First-principles data

According to GGA-PBEsol, neutral Ge_Si (next to 4 C) in trigonal Ge₂SiC [P3m1] (32-atom cell) has a density of states within about 0.4 eV of the Fermi level of 0.193 states/eV per atom.
At the rSCAN level, neutral V_Lu in B2 LuAu (32-atom cell) shows a density of states within about 0.4 eV of the Fermi level of 0.523 states/eV per atom.
At the GGA-PBEsol level, P_O (site 1 of 3) in orthorhombic MoSn₃O₈ [Cmmm] (6.25% P) shows a density of states within about 0.4 eV of the Fermi level of 0.231 states/eV per atom, a spin polarisation near the Fermi level of 21.91 % and a net spin moment of the cell of 0.851 μB.
According to r²SCAN, Cr_Fe in orthorhombic Fe₂CoNi₅ [Pmmm] (1 in 8) has a density of states within about 0.4 eV of the Fermi level of 0.536 states/eV per atom, a spin polarisation near the Fermi level of -26.77 %, a net spin moment of the cell of 44.04 μB and a largest spin moment on one atom of 3.118 μB.